Computed values

## HfO2 in Pca21, C on O's site, on the O site with 4 Hf neighbours at a mean 2.18 Å, net spin 1 μB at charge -1 and 0 μB at charge -2
HISS results
remark: such barriers missed their lab check, and real ones can be far lower
E_b,n (classical, CC diagram, q = -1 before capture): 0.90 eV
Marcus activation energy for electron capture by the defect in charge state -1: 0.89 eV
Marcus barrier for hole capture in charge state -2: 1.56 eV

## 4H-SiC in P63mc, B on Si's site next to Mg on Si's site, on the quasi-cubic site of Si and the quasi-cubic site of Si, net spin 3 μB at charge 0 and 2 μB at charge -1, in a metastable form at charge -1
DD-r2SCAN results
remark: the spin is unsure; the carrier changes its orbital on the way; such barriers missed their lab check, and real ones can be far lower
classical barrier for hole capture at charge state -1 (configuration-coordinate diagram): 0.33 eV
Marcus barrier for hole capture in charge state -1: 0.21 eV

## ordered Hf0.5Zr0.5O2 in Pc, vacancy-Mg pair (v_O–Mg_Hf), O site, 2 Hf + 1 Zr neighbours at a mean 2.11 Å, net moment 0 μB at charge +2 and 1 μB at charge +1
HISS results
remark: a lower electronic state was found; one charge is never the lowest (negative U); one vibration describes it poorly; the carrier changes its orbital on the way; the host also self-traps holes; such barriers missed their lab check, and real ones can be far lower
classical barrier for hole capture at charge state +1 (configuration-coordinate diagram): 0.64 eV
Marcus barrier for hole capture in charge state +1: 0.32 eV

## Si (silicon), C-Te pair (C_i–Te_Si), spin-polarized, total moment 1 μB at charge state +1 and 0 μB at charge state 0
HISS results
remark: from an extrapolated curve; such barriers missed their lab check, and real ones can be far lower
classical barrier for hole capture at charge state 0 (configuration-coordinate diagram): 1.56 eV

## beta-silicon nitride, H-vacancy pair (H_i–v_Si), spin-polarized, total moment 1 μB at charge state -2 and 0 μB at charge state -3
HISS results
remark: one charge is never the lowest (negative U); from an extrapolated curve; such barriers missed their lab check, and real ones can be far lower
classical barrier for hole capture at charge state -3 (configuration-coordinate diagram): 1.25 eV